First-principles data

crystal  space group  system  method  remark  result
Ga2Y9Zn  Cmmm  -  PET-MAD-S 1.6 (machine-learned potential)  -  VRH shear modulus G 26.49 GPa; polycrystalline Young's modulus (Hill) 66.90 GPa; maximum zone-centre vibrational frequency of the computational cell 171.1 cm^-1; energy of mixing ΔE_mix (reference states: Y3Zn and Y3Ga, both in space group P4/mmm) -6.540 meV per atom; polycrystalline Poisson's ratio ν (Hill average) 0.263; longitudinal wave speed cL in a polycrystal 4.090 km/s
CdMgTe2 (110)  Pmn21  d_slab = 11.9 Å  HSE06  -  theoretical band gap 2.60 eV
Co3Ni3Pd2 (11-20)  R3m  d_slab = 6.4 Å  r²SCAN+rVV10  -  mean density of states in a window of roughly ±0.2 eV centred on EF 0.844 states/eV per atom; spin polarization near the Fermi level -63.36 %; highest spin magnetic moment among all atomic sites 2.145 μB
Fr5AuBr4  I4/mmm  (100) surface, 5.2 Å film  HISS  doubtful: it includes the strain energy of another functional's geometry  γ_surf 0.14 J/m2
Br3Ca2CdSb  P4/mmm  -  SCAN  -  formation energy from the elements -1.56 eV per atom
MgCu2Zn4  I4/mmm  Mn substituting for Mg, 1 in 4  r2SCAN  -  ΔE_sub 0.12 eV
Ca2Pb4Te2Se3S  Pmmm  -  HSE06  -  median optical excitation energy 3.801 eV; energy of mixing ΔE_mix (reference states: Ca2Pb4Te3Se3 and Ca2Pb4Se3S3, both in space group Pmmm) 3.894 meV per atom
MoPtRuTa  Pmmm  -  HSE06  -  mean atomic volume 15.2 Å^3/atom
AlGeV6  Pm-3  Ga_Ge, substituted fraction x = 1/4  BEEF-vdW  doubtful: it includes the strain energy of another functional's geometry  ΔE_sub 0.61 eV
GaGe3Ni4Sc2  P-4m2  Zn_Ge (4-fold site), substituted fraction x = 1/12  PBEsol  -  ΔE_sub 0.73 eV
Br6Mg2Ni  C2/m  Cl_Br (next to 2 Mg and 1 Ni), substituted fraction x = 1/18  PET-OMat-S (machine-learned potential)  doubtful: it includes the strain energy of another functional's geometry  ΔE_sub -0.57 eV
Pb4SSe3  C2/m  (010) surface, 8.6 Å film  r2SCAN  -  IP 4.79 eV